HISS gives a near-interface C dangling bond backed by three Si, SiO2 on the polar faces of 4H-SiC, model 3 (0.7 Å into the 4H-SiC from interface 2, the C face, (000-1), of 4H-SiC against SiO2, total charge 0, reaction: C-H → bare C + H in a nearby bond) (remark: one path at one site in one model; the bonds that change differ from those named; the same calculation in HSE06 missed its lab check) an activation energy of the forward reaction of 3.99 eV, a reverse energy barrier of 0.45 eV and a reaction energy (negative = exothermic) of 3.54 eV.
DFT-r2SCAN predicts that near-interfacial oxygen vacancy in the SiO2/Si(001) system (1.3 Å into the amorphous SiO2 from interface 1, total charge 0, reaction: Si-Si + HF → Si-F + H-Si) (remark: one path at one site in one model; not checked against measurements) has an activation energy of the forward reaction of 1.45 eV, a reverse energy barrier of 2.95 eV and a reaction energy (negative = exothermic) of -1.50 eV.
RPBE predicts that a Ge dangling bond (backed by two Si and one Ge) near the interface of SiO2 on relaxed Si0.5Ge0.5(001) (0.5 Å into the Si0.5Ge0.5 from interface 2, total charge 0, reaction: Ge-H + HCl → Ge-Cl + H2) (remark: one path at one site in one model; the start differs between HSE06 and r2SCAN; not checked against measurements) has an activation energy of the forward reaction of 0.49 eV and a reaction energy (negative = exothermic) of -0.57 eV.
DFT-HSE06 gives an As–As bonded As dangling bond with two further Ga back-bonds, close to the Al₂O₃-on-As-terminated GaAs(001) interface (1.2 Å into the GaAs from interface 1, the upper As-terminated (001) face of GaAs against Al2O3, total charge -1, reaction: As-H + H in a bond of the channel → bare As + H2) (remark: one path at one site in one model; the bonds that change differ from those named; more than one step, with one saddle converged; not checked against measurements) an activation energy of the forward reaction of 1.36 eV and a reverse energy barrier of 1.27 eV.
HISS predicts that a Si dangling bond (backed by two Si and one Ge, a centre of the Pb family) near the interface of SiO2 on pseudomorphic Si0.75Ge0.25(001) with the in-plane lattice constant of Si (0.9 Å into the Si0.75Ge0.25 from interface 1, total charge 0, reaction: Si-H + NH3 → Si-NH2 + H2) (remark: one path at one site in one model; not checked against measurements) has an activation energy of the forward reaction of 1.54 eV, a reverse energy barrier of 1.40 eV and a reaction energy (negative = exothermic) of 0.14 eV.
DFT-r2SCAN gives an N vacancy near the interface of SiO2 on polar GaN surfaces (3.9 Å into the GaN from interface 1, the Ga face, (0001), of GaN against SiO2, total charge +1, reaction: the N vacancy + H2 → 2 H on its cations) (remark: one path at one site in one model; the H2 is bound to the site; not checked against measurements) an activation energy of the forward reaction of 0.05 eV.
HISS gives a Ge dangling bond back-bonded to three Ge atoms near the GeO2/Ge(001) interface (0.9 Å into the Ge from interface 1, total charge 0, reaction: among the atoms of Ge• + NH3, a step that breaks Ge-Ge and N-H and forms Ge-H and Ge-N) (remark: one path at one site in one model; a more direct path may be much lower; an end point may not be fully relaxed; may include a change elsewhere in the stack; more than one step, with one saddle converged; not checked against measurements) an activation energy of the forward reaction of 2.26 eV.